Within harmonic transition-state theory on optB88-vdW//rev-vdW-DF2, CH2C(O)O* + O* → CHC(O)O* + OH* on Ir(100) (remark: the same calculation in rev-vdW-DF2 missed its lab check on barriers) is found to have a log10 of the forward rate coefficient in s⁻¹ per surface site at 200 °C, for unit coverages of the reactants of 1.1, a log10 of the forward rate coefficient in s⁻¹ per surface site at 300 °C, for unit coverages of the reactants of 3.2, a log10 of the forward rate coefficient in s⁻¹ per surface site at 400 °C, for unit coverages of the reactants of 4.6 and a base-10 logarithm of the per-site reverse rate constant in s⁻¹ at 300 °C and unit coverages of 0.7. the reaction HI* → H* + I* on Ru(0001) precovered with 2.9 CH2CHCH2 per nm² (1.02 nm² cell) was studied in harmonic transition-state theory on RPBE//rev-vdW-DF2 (remark: the reactant is unbound in this method, so this means little), where its log10(k_f/s⁻¹) at 200 °C equals 13.0, its log10(k_f/s⁻¹) at 300 °C equals 13.0 and its log10(k_f/s⁻¹) at 400 °C equals 13.0. CCCO* → C2* + CO* on Rh(100) was studied in harmonic transition-state theory on RPBE//rev-vdW-DF2, where its log10(k_f/s⁻¹) at 200 °C equals 7.0, its log10(k_f/s⁻¹) at 300 °C equals 8.1, its log10(k_f/s⁻¹) at 400 °C equals 8.9 and its base-10 logarithm of the per-site reverse rate constant in s⁻¹ at 300 °C and unit coverages equals 3.9. Within harmonic transition-state theory on optB88-vdW//rev-vdW-DF2, the reaction chd* → cyclo[CH2CHCHCHCHCH]* + H* on Mo(110) precovered with 1.1 PhMe per nm² (1.75 nm² cell, chd: 1,3-cyclohexadiene) (remark: the same calculation in rev-vdW-DF2 missed its lab check on clean surfaces' barriers; may be too fast, as any rise to the separated fragments isn't counted) is found to have a log10(k_f/s⁻¹) at 200 °C of 11.5, a log10(k_f/s⁻¹) at 300 °C of 11.8 and a log10(k_f/s⁻¹) at 400 °C of 12.1.